DFT results

DFT (PBEsol) gives Y6InSnC2 (Fm-3m, no. 225) a bulk modulus B_0 of 87 GPa.
PET-OMAD-S (machine-learned potential) predicts that Ca3Pt4Zn (I4/mmm, no. 139) has a bulk modulus B_0 of 99 GPa.
DFT (PBEsol) predicts that BaSr2CaTe4 (P2/m, no. 10) has a bulk modulus B_0 of 36 GPa.
DFT (PBEsol) predicts that Y2CuGa (Fm-3m, no. 225) has a bulk modulus B_0 of 75 GPa.
r2SCAN meta-GGA gives PtNiSi (F-43m, no. 216) a bulk modulus B_0 of 207 GPa.
DFT (PBEsol) gives OsSi4As4 (P1, no. 1) a bulk modulus B_0 of 114 GPa.
DFT (PBEsol) predicts that Au4PdIn (C2/m, no. 12) has a bulk modulus B_0 of 159 GPa.
HSE06 hybrid DFT gives CaTiPt2Ge (I-4m2, no. 119) a bulk modulus B_0 of 125 GPa.
rVV10 predicts that AsP3Te6 (Cm) has a bulk modulus B_0 of 28 GPa.
PET-OMat-S (machine-learned potential) gives ordered YW0.5Mo0.5 (P4mm, no. 99) a bulk modulus B_0 of 74 GPa.
N12 gives MgAl2Te4 (I-4, no. 82) a bulk modulus B_0 of 28 GPa.
DFT (PBEsol) predicts that Ru2RhCo (P2/m, no. 10) has a bulk modulus B_0 of 314 GPa.